Calculated properties

Compound; Space group; Functional; Polycrystalline transverse sound velocity [km/s]; Elastic Debye temperature θ_D [K]
Ga3AlP2Sb2; Amm2; GGA-PBEsol; 2.865; 327.7
La5YAu4Zn2; I4mm; MACE-MPA-0 (machine-learned potential); 1.485; 167.0
AlB2N2P; I-4m2, No. 119; r²SCAN; 7.429; 1157
HfSn2GeO8; Imm2; GGA-PBEsol; 3.592; 527.9